Task: estimate the r2SCAN+rVV10 result for tetragonal KLi₂Br₃ [P-4m2].
Answer: enthalpy of formation -1.8 eV atom⁻¹

Task: estimate the PBEsol+DMFT at 600 K with U = 4.3 eV result for MnTiBr4 [P-3m1] (u: 4.3, double counting: following, kelvin: 600).
Answer: magnetic-ion contribution to the states at the poorer edge of the DMFT gap (0 if there is no gap or a wide band sets it) 92 %

Q: What does r2SCAN+rVV10 give for monoclinic FeO(OH)·2H₂O [P2₁]?
A: The enthalpy of formation is -1.2 eV atom⁻¹.

Task: estimate the DFT (r2SCAN) result for tetragonal Y₂InAs [I4₁/amd].
Answer: average volume per atom 27 Å^3/atom

Task: estimate the DFT (r2SCAN) result for tetragonal Sr₃CrRuO₇ [I4mm].
Answer: net spin moment 0.0 μB/atom

Task: estimate the DFT (PBE) result for Cs₂NaHoF₆ elpasolite.
Answer: average volume per atom 19 Å^3/atom

Task: estimate the DFT (r2SCAN) result for tetragonal BaHf₂O₅ [I4/mcm].
Answer: average volume per atom 14 Å^3/atom

Task: estimate the hybrid DFT (HSE06) result for orthorhombic Sr₃CeS₇ [Imm2].
Answer: calculated band gap 2.0 eV

Task: estimate the DFT (r2SCAN) result for orthorhombic LiScCl₃ [Fddd].
Answer: magnetovolume expansion 1.39 % and magnetic deformation proxy 0.42 %

Task: estimate the r2SCAN+rVV10 result for trigonal VSeI [P-3m1].
Answer: max. atomic moment 2.01 μ_B, saturation magnetization 0.00 T and E(lowest non-FM order) − E(FM) -11 meV per magnetic atom

Q: What does hybrid DFT (HSE06) give for trigonal Rb₃Bi₂Br₉ [P321]?
A: The calculated band gap is 3.3 eV.
Experimentally, Rb3Bi2Br9 (orthorhombic, Pnma) has a band gap of 2.62 eV.

Task: estimate the DFT (r2SCAN) result for Co(IO3)2 [P21].
Answer: calculated min. direct gap 1.61 eV